First-principles data

At the PBE level, substitutional In on the Cd site in SnCdS₃ in #148 (1/6 substitution) shows a lattice parameter a of 6.644 Å, a c lattice constant of 18.11 Å, an average bond length at the dopant site (3 nearest neighbors) of 2.608 Å and a volume change per atom of 0.903 %. According to MACE-MPA-0+D3(BJ) (machine-learned potential), a neutral Ga antisite on the Al site (site 1 of 3) in Al₃Ga₃As₅Sb in #156 (36-atom cell, chemical potentials of the pure elements) has a formation energy of 0.23 eV.